Task: estimate the PET-OMat-S (machine-learned potential) result for HfNb2Si2(100) surface (P4/mbm) (3.4 Å thick layer).
Answer: E_surf 2.54 J m⁻²

Task: estimate the DFT-PBEsol result for GdIr2Si2(100) surface (I4/mmm) (6.1 Å thick layer) (remark: not the ground state).
Answer: density of electronic states g(E) within roughly 0.2 eV on either side of the Fermi level 0.628 states/eV per atom, spin polarisation of the electronic states near the Fermi level -9.74 % and maximum local spin moment 7.004 μ_B

Q: What does r²SCAN+D3(BJ)-ATM give for ordered TiTa0.5Nb1.5 (P-1)?
A: The density of electronic states g(E) within roughly 0.4 eV on either side of the Fermi level is 1.381 states/eV per atom.

Task: estimate the DFT-r2SCAN result for a neutral C interstitial in RbC3O3 (C2/m) (28-atom cell).
Answer: R(589 nm) 20.70 %, refractive index at 589 nm 1.580, imaginary refractive index (589 nm) 1.146, refractive index at 193 nm 1.493 and imaginary refractive index (193 nm) 0.103

Task: estimate the DFT-HSE06 result for a neutral missing Sn atom (site 2 of 3) in AgIn6Au5Sn3 (P1) (30 atoms per supercell, pure elements as reference) (remark: doubtful: it includes the strain energy of another functional's geometry).
Answer: formation enthalpy 0.58 eV

Task: estimate the HISS result for MgYAlGe2(11-20) surface (P3m1) (4.2 Å thick layer).
Answer: electron affinity (EA) 3.33 eV

Task: estimate the DFT-r2SCAN result for Hf2ZrRhAu2Al3(010) surface (Amm2) (17.4 Å thick layer).
Answer: E_surf 2.03 J m⁻²

Q: What does HISS give for an atomically thin sheet of SbAsO3?
A: The calculated widest DOS gap near the Fermi level E_F is 5.796 eV and the calculated occupied-unoccupied gap is 5.796 eV.